Calculated properties

With rev-vdW-DF2, we obtain for an ordered monolayer of the thiol C6H6S (R-SH → RS* + H*, R = phenyl, H* on a surface anion) on unmodified AlN (10-10) surface (4.32 × 10¹⁴ molecules/cm², 2 per cell) (remark: not checked against measurements) a per-molecule reaction energy ΔE_r (from the uncoated surface and gaseous reactant, ΔE_r < 0 favorable) of -3.20 eV and an area-normalized reaction energy with respect to the uncoated substrate and the vapor (negative values favorable) of -13.8 eV/nm².
With BEEF-vdW on rev-vdW-DF2 geometries, we obtain for an ordered monolayer of the carboxylic acid C8H8O2 (R-COOH → RCOO* + ½ H2, R = benzyl) on unmodified TiN (100) surface (4.48 × 10¹⁴ molecules/cm², 2 per cell) (remark: not checked against measurements) a per-molecule reaction energy ΔE_r (from the uncoated surface and gaseous reactant, ΔE_r < 0 favorable) of -2.28 eV and a work function Φ of the uncoated substrate of 3.14 eV.
With r²SCAN+rVV10 on rev-vdW-DF2 geometries, we obtain for an ordered monolayer of the alcohol C8H18O (R-OH → RO* + H*, R = octyl, H* on a surface anion) on uncoated beta-Ga2O3(010) (4.37 × 10¹⁴ molecules/cm², 3 per cell) (remark: not checked against measurements; the uncoated surface has a lower, rebuilt form) a per-molecule reaction energy ΔE_r (from the uncoated surface and gaseous reactant, ΔE_r < 0 favorable) of -2.57 eV.
With r²SCAN+rVV10 on rev-vdW-DF2 geometries, we obtain for an ordered monolayer of the silanetriol C10H7F17O3Si (O-H* + R-Si(OH)3 → O-Si(OH)2R* + H2O, R = 1H,1H,2H,2H-perfluorodecyl) on hydroxylated monoclinic HfO2(001) surface carrying 7.6 bridging OH per nm² (2.53 × 10¹⁴ molecules/cm², 2 per cell) (remark: not checked against measurements; the silanes aren't cross-linked) a per-molecule reaction energy ΔE_r (from the uncoated surface and gaseous reactant, ΔE_r < 0 favorable) of -1.86 eV.
Calculations on an ordered monolayer of the amine C4H11N (R-NH2 → RNH2*, R = butyl) on pristine (110) surface of rutile TiO2 (5.23 × 10¹⁴ molecules/cm², 2 per cell) with r²SCAN+rVV10 on rev-vdW-DF2 geometries (remark: not checked against measurements; sensitive to the slab's thickness; not every molecule is bonded to the surface) yield a per-molecule reaction energy ΔE_r (from the uncoated surface and gaseous reactant, ΔE_r < 0 favorable) of -1.29 eV.
With rev-vdW-DF2, we obtain for an ordered monolayer of the phosphonic acid C2H7O3P (R-PO(OH)2 → RPO3H* + ½ H2, R = ethyl) on bare Ta(110) surface (3.72 × 10¹⁴ molecules/cm², 2 per cell) (remark: not checked against measurements) a per-molecule reaction energy ΔE_r (from the uncoated surface and gaseous reactant, ΔE_r < 0 favorable) of -3.12 eV, an area-normalized reaction energy with respect to the uncoated substrate and the vapor (negative values favorable) of -11.6 eV/nm² and a work function Φ of the uncoated substrate of 5.00 eV.
With r²SCAN+rVV10 on rev-vdW-DF2 geometries, we obtain for an ordered monolayer of the thiol C11H22S (R-SH → RS* + H*, R = undec-10-enyl, H* on a surface anion) on pristine (110) surface of rutile SnO2 (4.66 × 10¹⁴ molecules/cm², 2 per cell) (remark: not checked against measurements; sensitive to the slab's thickness) a per-molecule reaction energy ΔE_r (from the uncoated surface and gaseous reactant, ΔE_r < 0 favorable) of -2.20 eV.
Calculations on an ordered monolayer of the phosphonic acid C6H7O3P (R-PO(OH)2 → RPO3H* + H*, R = phenyl, H* on a surface anion) on bare wurtzite ZnO(10-10) (2.98 × 10¹⁴ molecules/cm², 1 per cell) with BEEF-vdW on rev-vdW-DF2 geometries (remark: not checked against measurements) yield a per-molecule reaction energy ΔE_r (from the uncoated surface and gaseous reactant, ΔE_r < 0 favorable) of -3.17 eV.